{"compound": "Hf5BN4", "space_group": "I4/m", "system": "dilute Sn solute", "method": "r²SCAN", "heat of solution of Sn on N's site [eV]": 6.40, "heat of solution of Sn on N's site at saturation [eV]": 7.07, "change of volume by one atom of Sn on N's site [Å³]": 23.0}